Simulation summary

NaFeF6 (P4_2nm) was studied in HSE06, where its maximum magnitude of the atomic-sphere moment μ(Fe) equals 2.54 μB.

Within r2SCAN, La3SiN4F (Pnma) is found to have a bulk-to-shear modulus ratio of 2.08, a longitudinal wave speed c_L of 5.86 km s⁻¹, a transverse elastic wave velocity v_t of 3.17 km s⁻¹, a Debye sound velocity v_D of 3.54 km s⁻¹, a Debye temperature θ_D of 430 K and a glass limit of κ_lat of 1.1 W/m-K.

Ca2Ni4PtGe3 (P-4m2) was studied in r2SCAN, where its average atomic basin volume of calcium from Bader analysis equals 12.8 Å³, its average atomic basin volume of nickel from Bader analysis equals 14.8 Å³, its average atomic basin volume of platinum from Bader analysis equals 21.9 Å³ and its average atomic basin volume of germanium from Bader analysis equals 18.5 Å³.

La6PSe2S3 (C2/m) was studied in r2SCAN+rVV10, where its resistivity–mean free path product along the worst axis equals 21.7 ×10⁻¹⁶ Ω m².